First-principles data

Compound	Symmetry	Case	Functional	Remark	Result
1T-HfS2	P-3m1	Sn on Hf's site	DD-RSH-CAM	-	minimum Sn–S interatomic distance in charge state 0 2.54 Å; tin displacement from the lattice site in the 0 charge state 0.00 Å; minimum Sn–S interatomic distance in charge state -1 2.57 Å; tin displacement from the lattice site in the -1 charge state 0.00 Å; minimum Sn–S interatomic distance in charge state -2 2.61 Å; tin displacement from the lattice site in the -2 charge state 0.03 Å
zinc-blende CdS	F-43m, #216	Sn incorporated on the Cd sublattice (Sn_Cd)	r2SCAN	this charge state isn't settled	minimum Sn–S interatomic distance in charge state +2 2.42 Å; tin displacement from the lattice site in the +2 charge state 0.00 Å; minimum Sn–S interatomic distance in charge state +1 2.57 Å; tin displacement from the lattice site in the +1 charge state 0.05 Å
molybdenite (MoS2)	P63/mmc, #194	Sn incorporated on the S sublattice (Sn_S)	r2SCAN+rVV10	-	minimum Sn–S interatomic distance in charge state +1 2.99 Å; tin displacement from the lattice site in the +1 charge state 0.76 Å